Formula & System & Functional & Remark & Standard free energy change ΔG° at 25 °C [kJ mol⁻¹] \\
\hline
aqueous conversion of [HfF3(H2O)5]⁺ (dodecahedral, singlet) to [HfF3(H2O)4]⁺ (capped trigonal prismatic, singlet) & atom balance closed with H2O(liq) & ωB97M-V/SMD//B3LYP-D4 with no outer waters & not checked against measurements; a structure keeps a stray imaginary mode & 3.4 \\
aqueous conversion of [Y(OH)(H2O)7]²⁺ (dodecahedral, singlet) to [Y(OH)(H2O)5]²⁺ (octahedral, singlet) & atom balance closed with H2O(liq) & LC-ωPBE-D3(BJ)/SMD//B3LYP-D4 with no outer waters & not checked against measurements & -4.1 \\
the aqueous conversion of [Ni(OH)2(H2O)4]⁺ (octahedral, doublet) to [Ni(OH)2(H2O)3]⁺ (square pyramidal, doublet) & balanced by liquid water & ωB97M-V/SMD//B3LYP-D4 with no outer waters & not checked against measurements & 16.4 \\
aqueous conversion of [Bi(C6H5N3)(OH)(H2O)6]²⁺ (dodecahedral, singlet, ligand bound by 1 ring N, protonated at ring N) to [Bi(C6H5N3)(OH)(H2O)4]²⁺ (pentagonal pyramidal, singlet, ligand bound by 1 ring N, protonated at ring N) & balanced by liquid water; ligand, in any protonation state: benzotriazole & ωB97M-V/SMD//B3LYP-D4 with 12 explicit outer waters and a learned potential's vibrations & not checked against measurements; unsure by about 10 kJ/mol & 9.0 \\
aqueous conversion of [Ti(H3SiO4)(OH)2(H2O)3]⁺ (distorted octahedral, singlet, ligand bound by 1 O, protonated at O ×3) to [Ti(H3SiO4)(OH)2(H2O)2]⁺ (trigonal bipyramidal, singlet, ligand bound by 1 O, protonated at O ×3) & balanced by liquid water; ligand, in any protonation state: silicate & PBE0-D3(BJ)/SMD//B3LYP-D4 with no outer waters & not checked against measurements & 16.0 \\
aqueous conversion of [Cu(C7H5O2)(H2O)] (linear, singlet, ligand bound by 1 carboxyl O) to [Cu(C7H5O2)(H2O)3] (tetrahedral, singlet, ligand bound by 1 carboxyl O) & balanced by liquid water; ligand, in any protonation state: benzoate & ωB97M-V/SMD//B3LYP-D4 with 12 explicit outer waters and a learned potential's vibrations & not checked against measurements; unsure by about 10 kJ/mol & 4.0 \\
the aqueous conversion of [MoO2(C2O4)(OH)(H2O)]⁻ (distorted octahedral, singlet, ligand bound by 2 carboxyl O) to [MoO2(C2O4)(OH)]⁻ (trigonal bipyramidal, singlet, ligand bound by 2 carboxyl O) & balanced by liquid water; ligand, in any protonation state: oxalate & r2SCAN-D4/SMD//B3LYP-D4 with no outer waters & not checked against measurements & 2.5 \\
the aqueous conversion of [Ta(C6H6O7)(OH)3(H2O)] (distorted octahedral, singlet, ligand bound by 1 alcohol O and 1 carboxyl O, protonated at carboxyl O ×2) to [Ta(C6H5O7)(OH)2(H2O)] (octahedral, singlet, ligand bound by 1 alcohol O and 2 carboxyl O, protonated at carboxyl O) & balanced by liquid water; ligand, in any protonation state: citrate & LC-ωPBE-D3(BJ)/SMD//B3LYP-D4 with no outer waters & not checked against measurements & 15.5 \\
aqueous conversion of [Ti(C7H5O2)(OH)3(H2O)2] (distorted octahedral, singlet, ligand bound by 1 carboxyl O) to [Ti(C7H5O2)(OH)3(H2O)] (octahedral, singlet, ligand bound by 2 carboxyl O) & balanced by liquid water; ligand, in any protonation state: benzoate & PBE0-D3(BJ)/SMD//B3LYP-D4 with no outer waters & not checked against measurements & -5.1 \\
aqueous conversion of [Ba(C2H4O7P2)(H2O)6]²⁻ (distorted capped square antiprismatic, singlet, ligand bound by 3 phosphoryl O, protonated at alcohol O) to [Ba(C2H4O7P2)(H2O)5]²⁻ (dodecahedral, singlet, ligand bound by 3 phosphoryl O, protonated at alcohol O) & balanced by liquid water; ligand, in any protonation state: 1-hydroxyethane-1,1-diphosphonate & ωB97M-V/SMD//B3LYP-D4 with no outer waters & not checked against measurements & 11.1 \\
aqueous conversion of [In(CH4N2S)(H2O)5]³⁺ (octahedral, singlet, ligand bound by 1 S) to [In(CH4N2S)(H2O)6]³⁺ (pentagonal bipyramidal, singlet, ligand bound by 1 S) & balanced by liquid water; ligand, in any protonation state: thiourea & ωB97M-V/SMD//B3LYP-D4 with 12 explicit outer waters and a learned potential's vibrations & not checked against measurements; unsure by about 10 kJ/mol & 34.0 \\
aqueous conversion of [Ce(NH3)(H2O)8]³⁺ (tricapped trigonal prismatic, doublet) to [Ce(NH3)(H2O)6]³⁺ (capped octahedral, doublet) & atom balance closed with H2O(liq) & LC-ωPBE-D3(BJ)/SMD//B3LYP-D4 with no outer waters & not checked against measurements & -4.2 \\
aqueous conversion of [RuF3(OH)2(H2O)]⁻ (octahedral, triplet) to [RuF3(OH)2(H2O)]⁻ (octahedral, singlet) & - & PBE0-D3(BJ)/SMD//B3LYP-D4 with no outer waters & not checked against measurements & 66.0 \\
aqueous conversion of [MoO2(C3H3O4)(OH)(H2O)] (distorted octahedral, singlet, ligand bound by 2 carboxyl O, protonated at carboxyl O) to [MoO2(C3H3O4)(OH)(H2O)2] (octahedral, singlet, ligand bound by 1 carboxyl O, protonated at carboxyl O) & balanced by liquid water; ligand, in any protonation state: malonate & LC-ωPBE-D3(BJ)/SMD//B3LYP-D4 with no outer waters & not checked against measurements & 0.8 \\
aqueous conversion of [MnF5]²⁻ (square pyramidal, quintet) to [MnF5(H2O)]²⁻ (octahedral, quintet) & atom balance closed with H2O(liq) & PBE0-D3(BJ)/SMD//B3LYP-D4 with no outer waters & not checked against measurements & 11.2 \\
aqueous conversion of [Ni(S2O3)(H2O)5] (octahedral, triplet, ligand bound by 1 S) to [Ni(S2O3)(H2O)4] (octahedral, triplet, ligand bound by 1 S and 1 sulfuryl O) & balanced by liquid water; ligand, in any protonation state: thiosulfate & LC-ωPBE-D3(BJ)/SMD//B3LYP-D4 with no outer waters & not checked against measurements & 0.2 \\
the aqueous conversion of [MoF3(OH)3]²⁻ (octahedral, triplet) to [MoOF3(OH)]²⁻ (trigonal bipyramidal, singlet) & balanced by liquid water & r2SCAN-D4/SMD//B3LYP-D4 with no outer waters & not checked against measurements; a species may have a lower form & 72.2 \\
aqueous conversion of [Sb(C2H3O2)(OH)2(H2O)] (square pyramidal, singlet, ligand bound by 2 carboxyl O) to [Sb(C2H3O2)(OH)2] (trigonal pyramidal, singlet, ligand bound by 1 carboxyl O) & balanced by liquid water; ligand, in any protonation state: acetate & ωB97M-V/SMD//B3LYP-D4 with 12 explicit outer waters and a learned potential's vibrations & not checked against measurements; unsure by about 10 kJ/mol & 10.0 \\
aqueous conversion of [HfCl(OH)2(H2O)4]⁺ (pentagonal bipyramidal, singlet) to [HfCl(OH)2(H2O)5]⁺ (dodecahedral, singlet) & atom balance closed with H2O(liq) & ωB97M-V/SMD//B3LYP-D4 with no outer waters & not checked against measurements & 15.3 \\
aqueous conversion of [Ni(C2H3O2)(OH)(H2O)4] (octahedral, triplet, ligand bound by 1 carboxyl O) to [Ni(C2H3O2)(OH)(H2O)3] (square pyramidal, triplet, ligand bound by 1 carboxyl O) & balanced by liquid water; ligand, in any protonation state: acetate & ωB97M-V/SMD//B3LYP-D4 with no outer waters & not checked against measurements & 13.1 \\
aqueous conversion of [FeCl2(OH)(H2O)2] (distorted trigonal bipyramidal, sextet) to [FeCl2(OH)(H2O)3] (octahedral, sextet) & atom balance closed with H2O(liq) & LC-ωPBE-D3(BJ)/SMD//B3LYP-D4 with no outer waters & not checked against measurements & 10.8 \\
the aqueous conversion of [Fe(C3H5NO2S)(H2O)3]⁺ (octahedral, sextet, ligand bound by 1 amine N, 1 carboxyl O and 1 thiol S) to [Fe(C3H5NO2S)(H2O)4]⁺ (octahedral, sextet, ligand bound by 1 amine N and 1 thiol S) & balanced by liquid water; ligand, in any protonation state: L-cysteinate & r2SCAN-D4/SMD//B3LYP-D4 with no outer waters & not checked against measurements; a ligand is largely a radical, so the oxidation state is only formal & 24.1 \\
the aqueous conversion of [Zn(C2H8N2)2(H2O)2]²⁺ (octahedral, singlet, ligand bound by 4 amine N) to [Zn(C2H8N2)2(H2O)]²⁺ (trigonal bipyramidal, singlet, ligand bound by 4 amine N) & balanced by liquid water; ligand, in any protonation state: ethylenediamine & ωB97M-V/SMD//B3LYP-D4 with no outer waters & not checked against measurements & -2.9 \\
aqueous conversion of [Ni(NO3)(OH)(H2O)4] (octahedral, triplet, ligand bound by 1 O) to [Ni(NO3)(OH)(H2O)3] (square pyramidal, triplet, ligand bound by 1 O) & balanced by liquid water; ligand, in any protonation state: nitrate & LC-ωPBE-D3(BJ)/SMD//B3LYP-D4 with no outer waters & not checked against measurements & 7.6 \\